Simulation summary

Q: What does CCSD(T)//ωB97X-D3(BJ) give for Cl⁻ production by DEA to gas-phase MoO₂Cl₂(AsH₃) with MoO₂Cl(AsH₃) as the neutral fragment (remark: not checked against measurements; some of this molecule's thresholds have a large triples correction)?
A: The Eth (thermochemical, 0 K) is -0.10 eV.